{"compound": "reaction of Ta(NH2)3Cl2 with NH3 to form Ta(NH2)4Cl and HCl in the gas phase", "method": "r²SCAN-D4//ωB97X-D3(BJ)", "remark": "the same calculation in ωB97M-V missed its lab check on transition metals' reaction enthalpies", "H(products) − H(reactants) at 298 K [kJ mol⁻¹]": 73.1}
{"compound": "reaction of WH(O)Cl3 with H2 to form WH2(O)Cl2 and HCl in the gas phase", "method": "CCSD(T)//ωB97X-D3(BJ)", "remark": "the same calculation in ωB97M-V missed its lab check on transition metals' reaction enthalpies", "H(products) − H(reactants) at 298 K [kJ mol⁻¹]": 54.6}
{"compound": "reaction of SiCl(CH3)2(OH) with H2O to form SiCl(CH3)(OH)2 and CH4 in the gas phase", "method": "ωB97M-V//ωB97X-D3(BJ)", "H(products) − H(reactants) at 298 K [kJ mol⁻¹]": -109.7, "reaction Gibbs free energy (T = 100 °C, p = 1 bar) [kJ mol⁻¹]": -106.0, "reaction Gibbs free energy (T = 200 °C, p = 1 bar) [kJ mol⁻¹]": -104.8, "reaction Gibbs free energy (T = 300 °C, p = 1 bar) [kJ mol⁻¹]": -103.5, "reaction Gibbs free energy (T = 400 °C, p = 1 bar) [kJ mol⁻¹]": -102.2}